Simulation summary

With revPBE, we obtain for neutral V_{Zr} in ordered Hf₀.₅Zr₀.₅O₂ in I4₁/a, tetragonal (simulation box of 24 atoms) a net spin moment of the cell of 4 μB and a largest spin moment on one atom of 0.707 μB.
Calculations on O substituting for N in wurtzite AlN in P63mc (1 in 18) with PBE (remark: doubtful) yield a net spin moment of the cell of 0.481 μB and a largest spin moment on one atom of 0.025 μB.
Calculations on Cu_{Mn} in MnHgSe₂ in Cm, monoclinic (1 out of 8) with PBE (remark: doubtful: the moment doesn't fit the electron count, so bands are partly filled on this k-mesh) yield a net spin moment of the cell of 4.994 μB and a largest spin moment on one atom of 4.062 μB.
With PBE, we obtain for neutral V_{N} (site 3 of 3) in In₂Ga₂N₃As in Pm, monoclinic (simulation box of 32 atoms) (remark: doubtful) a net spin moment of the cell of 0.130 μB and a largest spin moment on one atom of 0.010 μB.
With PBEsol, we obtain for a neutral As vacancy (next to 3 Al and 1 In) in InAl2As3 in P3m1 (54-atom cell) (remark: doubtful: the moment doesn't fit the electron count, so bands are partly filled on this k-mesh) a net spin moment of the cell of 0.750 μB and a largest spin moment on one atom of 0.039 μB.
Calculations on neutral V_{Mo} in ordered W₀.₅Mo₀.₅S₂ in R3m, rhombohedral (simulation box of 24 atoms) with LDA (remark: doubtful: the moment doesn't fit the electron count, so bands are partly filled on this k-mesh) yield a net spin moment of the cell of 1.839 μB and a largest spin moment on one atom of 0.200 μB.
With LDA, we obtain for Sb substituting for Te (site 1 of 3) in Cd5Se2Te3 in Cm (1 in 9) (remark: doubtful: the moment doesn't fit the electron count, so bands are partly filled on this k-mesh) a net spin moment of the cell of 0.546 μB and a largest spin moment on one atom of 0.204 μB.
Calculations on neutral V_{Zn} (site 2 of 5) in ordered ZnS₀.₄Te₀.₆ in Cm, monoclinic (simulation box of 30 atoms) with r²SCAN (remark: doubtful) yield a net spin moment of the cell of 0.240 μB and a largest spin moment on one atom of 0.038 μB.
With r2SCAN+rVV10, we obtain for neutral V_{B} (next to 3 N) in B₆PN₅ in P31m, trigonal (simulation box of 36 atoms) a net spin moment of the cell of 1 μB and a largest spin moment on one atom of 0.202 μB.
Calculations on N_{O} in fluorite CeO₂ (1 out of 16) with PBEsol yield a net spin moment of the cell of 1 μB and a largest spin moment on one atom of 0.401 μB.
With AM05, we obtain for Cu_{Ni} in CsNiCl₃ in P6₃/mmc, hexagonal (x_Cu = 25%) a net spin moment of the cell of 7 μB and a largest spin moment on one atom of 1.429 μB.
With LDA, we obtain for neutral v_{O} (2-fold site) in MgV₂O₆ in C2/m, monoclinic (simulation box of 27 atoms) a net spin moment of the cell of 2 μB and a largest spin moment on one atom of 1.791 μB.
With SCAN, we obtain for neutral V_{Mg} in wurtzite MgTe in P6₃mc, hexagonal (simulation box of 36 atoms) (remark: doubtful) a net spin moment of the cell of 2 μB.
With PBEsol, we obtain for Sb_{Ge} (site 2 of 2) in GeSi₂N₄ in Pm, monoclinic (1 out of 4) a net spin moment of the cell of 0.958 μB and a largest spin moment on one atom of 0.179 μB.
With PBE+D3(BJ), we obtain for Cl substituting for S in demicheleite-(I) (BiSI) in Pnma (1 in 8) (remark: doubtful) a net spin moment of the cell of 0.272 μB and a largest spin moment on one atom of 0.040 μB.
Calculations on Se_{Br} in LiH₂OBr in Cmcm, orthorhombic (1 out of 8) with PW91 yield a net spin moment of the cell of 1 μB and a largest spin moment on one atom of 0.693 μB.
With HSE06, we obtain for Sb_{Ni} in normal spinel NiAl₂O₄ (1 out of 4) a net spin moment of the cell of 5 μB and a largest spin moment on one atom of 1.611 μB.
Calculations on Br_{Se} in SiSe₂ in C2/c, monoclinic (1 out of 24) with rev-vdW-DF2 (remark: doubtful: the moment doesn't fit the electron count, so bands are partly filled on this k-mesh) yield a net spin moment of the cell of 0.554 μB and a largest spin moment on one atom of 0.067 μB.
Calculations on La_{Zr} (site 1 of 2) in Zr₂TiSiO₈ in I4̄m2, tetragonal (1 out of 6) with AM05 (remark: doubtful: the moment doesn't fit the electron count, so bands are partly filled on this k-mesh) yield a net spin moment of the cell of 0.535 μB and a largest spin moment on one atom of 0.055 μB.
Calculations on As_{Se} (site 2 of 3) in ordered GaTe₀.₂₅Se₀.₇₅ in P3m1, trigonal (x_As = 16.7%) with HSE06 (remark: doubtful) yield a net spin moment of the cell of 0.125 μB and a largest spin moment on one atom of 0.030 μB.
Calculations on Si_{As} in Ag₃AsS₃ in R3c, rhombohedral (1 out of 4) with PBEsol yield a net spin moment of the cell of 0.908 μB and a largest spin moment on one atom of 0.112 μB.
With PBEsol+U, we obtain for Mn_{Zn} in ordered Cd₀.₅Zn₀.₅O in Cm, monoclinic (doped with 25% manganese, biaxially strained by +3% in the ordered crystal's own (101̄0) plane) a net spin moment of the cell of 4.984 μB and a largest spin moment on one atom of 4.538 μB.
Calculations on a neutral Sb vacancy in Li3Sb in Fm-3m (32-atom cell) with PW91 (remark: doubtful: the moment doesn't fit the electron count, so bands are partly filled on this k-mesh) yield a net spin moment of the cell of 0.845 μB and a largest spin moment on one atom of 0.006 μB.
With PBEsol, we obtain for neutral Fᵢ in rutile-type CoF₂ (simulation box of 24 atoms) a net spin moment of the cell of 25 μB and a largest spin moment on one atom of 2.756 μB.